Computed values

Calculations on the (010) surface of Fe2PtNi4 (Cm) (6.4 Å film) with HSE06 hybrid DFT yield a vacuum work function of 4.18 eV.
Calculations on AuSnAs (gold tin arsenide) (P3m1) with DFT (PBEsol) yield a minimum optical phonon frequency ω$_{min}$ at the Γ point (imaginary modes negative) of 96.67 cm-1.
With DFT-LDA, we obtain for the (110) facet of TiIrCoSi (titanium iridium cobalt silicide) (F$\bar{4}$3m) (10.4 Å thick) (remark: not the ground state) an electronic DOS in a window of about ±0.2 eV centered on the Fermi energy of 0.682 states/eV per atom, a spin polarisation near the Fermi level of 11.65 % and a highest spin moment of any atom of 1.051 μ_B.
Calculations on Cu$_{Mn}$ (5-fold site) in Mn$_{3}$N$_{2}$ (manganese nitride) (P4/mmm) (1 in every 24 substituted) with HSE06 hybrid DFT yield a total spin magnetic moment of the cell of 4.885 μ_B and a highest spin moment of any atom of 3.856 μ_B.
With r2SCAN meta-GGA, we obtain for Pd$_{Au}$ (next to 2 In, 2 Sb and 2 Sn) in Au$_{4}$InSnSb$_{2}$ (gold indium tin antimonide) (I4/mmm) (1 in every 16 substituted) (remark: doubtful) an electronic DOS in a window of about ±0.4 eV centered on the Fermi energy of 0.459 states/eV per atom.
With HSE06 hybrid DFT, we obtain for BaSr2FeSn2O9 (P-3m1) an E$_{f}$ of -2.13 eV/atom.
Calculations on Sc2Rh6B (Fm-3m) with r2SCAN+SOC yield an electronic DOS in a window of about ±0.2 eV centered on the Fermi energy of 0.605 states/eV per atom.
With r2SCAN meta-GGA, we obtain for the (110) surface of BaSn2O3 (C2/c) (15.0 Å film) an ionisation energy of 4.55 eV.
Calculations on neutral V$_{In}$ (site 1 of 6) in In$_{3}$SSe$_{2}$ (P3m1) (vs. pure elements, 36 atoms/cell) with r2SCAN+D3(BJ) yield a defect formation energy of 3.25 eV.
With HSE06 hybrid DFT, we obtain for Cd substituting for Si in Co2ZrSi2 (I4/mmm) (1 in 10) an electronic DOS in a window of about ±0.4 eV centered on the Fermi energy of 0.311 states/eV per atom.
Calculations on the (11-20) surface of HgAsP (R3m) (5.2 Å film) with r2SCAN meta-GGA yield a calculated direct band gap of 2.026 eV.
Calculations on the (10-11) surface of geikielite (MgTiO3) (R-3) (16.7 Å film) with MACE-MPA-0 (machine-learned potential) yield a surface energy γ of 1.21 J/m².